DFT results

According to PBEsol, K2ZrWO6 (P4/mmm) (remark: doubtful) has a D(E) averaged from about 0.4 eV below to about 0.4 eV above E_F of 0.082 states/eV per atom.

At the PBE level, the (11-20) surface of Ru3Cu (P-6m2) (4.1 Å film) shows an average nearest-neighbor distance of 2.478 Å, a vertical distance between the film's topmost and bottommost nuclei of 2.495 Å and a minimum interatomic distance of 2.426 Å.

According to PET-OMAD-S (machine-learned potential), a TiMoAl4(001) slab (No. 12) (film 6.0 angstroms in thickness) has a surface energy σ of 1.80 J/m^2.

According to PBEsol, Heusler MnNi2Ge (Fm-3m) has a magnetization M of 0.98 μB per atom.

According to PBE, ordered Mg0.5Cd0.5O (No. 123) has a bulk modulus B of 137 GPa.

At the PBE level, ordered In0.75Al0.25As (No. 25) shows an average volume per atom of 28.0 A^3/atom.

According to PBE, GaAlO3 (R-3) has a unit-cell edge length a of 4.922 Å, a c-axis lattice parameter of 13.38 Å, a mass per unit volume of 5.135 g/cc, an average nearest-neighbor distance of 1.896 Å and an average distance d_avg from Al to the 6 nearest atoms of 1.930 Å.

According to LDA, a face-centered cubic palladium(110) slab (film 9.6 angstroms in thickness) (remark: doubtful: the average over energy may be far from the value at the Fermi level itself, and can even change the other way) has a D(E) averaged from about 0.2 eV below to about 0.2 eV above E_F of 2.204 states/eV per atom.

At the r2SCAN+D3(BJ) level, the V_K^{0} defect (8-fold site) in dipotassium fluorophosphate (No. 62) (supercell of 28 atoms) shows a calculated widest band gap in the vicinity of the Fermi level of 5.391 eV and a calculated HOMO-LUMO gap of 0.000 eV.

According to PBEsol, an AlB2-type hafnium diboride(11-20) slab (film 7.8 angstroms in thickness) has an E_vac − E_F of 4.32 eV. When HfB2 (P6/mmm) is measured, the work function is 3.6 eV (298 K).

At the PBEsol level, a film with its surfaces parallel to the (110) planes of magnesium monoxide (~10 Å thick, outermost Mg replaced by Zn) shows a valence band maximum below the vacuum level of 5.77 eV.

At the r2SCAN level, the Li_i^{0} defect in CdMg4SeTe4 (No. 166) (supercell of 30 atoms) shows a D(E) averaged from about 0.4 eV below to about 0.4 eV above E_F of 0.063 states/eV per atom.